* amorphous Hf71Al29 oxide: DFT (r2SCAN) (remark: a learned potential made the glass) static k value 16.4
* Te0.48Se0.42Ge0.1 glass: r2SCAN+rVV10 (remark: a learned potential made the glass) material density 5.019 g/cc, tensile modulus 16.8 GPa, mean coordination number 2.28, mean bond length ⟨d⟩ 2.578 Å, per-atom formation energy 0.0105 eV per atom
* Zr0.78Si0.12Ta0.1O2.05 glass: DFT (r2SCAN) (remark: a learned potential made the glass) static k value 21.4
* amorphous As27Si11Ge5Te46.7Se10.3: a learned potential mass density ρ_m 4.757 g/cc, number density (ρ_N) 30.26 atoms/nm³, mean coordination number 2.649
* Hf0.7Nb0.3O2.15 glass: r2SCAN with HSE06's shift (remark: a learned potential made the glass) computed band gap energy by the Tauc method 4.26 eV, n (λ = 633 nm) 2.151
* amorphous B64Al14Mg13Si9 oxide: r2SCAN+rVV10 (remark: a learned potential made the glass) material density 2.252 g/cc, tensile modulus 53.9 GPa, average coordination number of the cations 3.57, mean bond length ⟨d⟩ 1.589 Å, per-atom formation energy -2.72 eV per atom
* amorphous Si66B34 oxynitride with 39% N: r2SCAN with HSE06's shift (remark: a learned potential made the glass) computed band gap energy by the Tauc method 5.21 eV, n (λ = 633 nm) 1.654
* amorphous Hf36Zr26Nb20Al18 oxide: DFT (r2SCAN) (remark: a learned potential made the glass) static k value 20.6